Computed values

## La4GaSe2S [P2/m, #10]
r2SCAN+rVV10 results
unscreened plasma energy of free electrons: 2.95 eV
least unscreened plasma energy over polarisations: 2.73 eV
lowest plasmon: 11.40 eV
plasmonic quality −ε1/ε2 at 633 nm: 0.07
sunlight absorbed by an opaque piece: 57 %
daylight through a 10 nm film: 58 %

## Mg3FeSi2O8 [P21/c, #14]
r2SCAN+U results
mean Bader charge (Mg): 1.77 e
mean Bader charge (Fe): 1.46 e
mean Bader charge (Si): 3.30 e
mean Bader charge (O): -1.67 e

## CsRbNa2Br4 [P2/m, #10]
r2SCAN+rVV10 results
electrons per atom (filled shells, Cs 5p): 6.0
band centre from the valence band top (filled shells, Cs 5p): -6.51 eV
electrons per atom (filled shells, Rb 4p): 6.0
band centre from the valence band top (filled shells, Rb 4p): -9.20 eV
electrons per atom (filled shells, Br 4p): 5.8
band centre from the valence band top (filled shells, Br 4p): -0.67 eV

## ordered Cs0.5Rb1.5S [P-4m2, #115]
r2SCAN+rVV10 shifted to the HSE06 gap results
onset of direct absorption at 1 per μm: 3.42 eV
calculated onset above band gap: 0.58 eV
onset of direct absorption at 10 per μm: 3.91 eV
direct absorption at 589 nm: 0.00 per μm
efficiency of an ideal solar cell 0.5 μm thick by direct absorption: 1.3 %

## Y2Rh5P2 [P4/mmm, #123]
r2SCAN meta-GGA results
elastic constant (C11): 266 GPa
elastic constant (C12): 109 GPa
elastic constant (C13): 111 GPa
elastic constant (C33): 234 GPa
elastic constant (C44): 95.9 GPa
elastic constant (C66): 93.0 GPa

## Sc2CF2 [P-3m1, #164]
r2SCAN+rVV10 results
bulk over shear modulus: 1.39
longitudinal sound speed: 6.75 km/s
transverse sound speed: 4.09 km/s
mean sound speed: 4.52 km/s
Debye temperature: 585 K
minimum lattice thermal conductivity: 1.6 W/(m K)

## Sr2ZnBi5 [I4mm]
r2SCAN+rVV10 results
calculated band gap with spin-orbit coupling: 0.00 eV

## La2AgAlTe5 [Cmc21, #36]
r2SCAN+rVV10 results
calculated least direct gap: 1.10 eV
calculated band gap with spin-orbit coupling: 0.92 eV